Task: estimate the HSE06 on r²SCAN geometries result for a Zn atom (bonded to 4 O; 2.89 Å from the defect) at an O vacancy holding two H (charge 0; as two H on metals; the missing O was bonded to 2 Ga and 1 Zn; nearest metals Ga at 1.7 Å, Ga at 1.9 Å, Zn at 3.4 Å, In at 3.9 Å and Ga at 4.1 Å) in a-InGaZnO4 (low density, 5.24 g/cc) (remark: such values missed their lab check; a learned potential made the glass).
Answer: ⁶⁷Zn quadrupolar coupling constant C_Q -19.9 MHz

Q: What does harmonic transition-state theory on RPBE//rev-vdW-DF2 give for the elementary step WOF4(ads) + Si(ads) → WOF3(ads) + SiF(ads) on tetragonal WSi2(112) with Si termination?
A: The log10(kf/s⁻¹) at 200 °C, per site at unit coverages is 6.6, the log10(kf/s⁻¹) at 300 °C, per site at unit coverages is 7.6 and the log10(kf/s⁻¹) at 400 °C, per site at unit coverages is 8.4.